1. PbSiBi2 (R3m): DFT-PBEsol DOS within ~0.2 eV of EF 0.419 states/eV per atom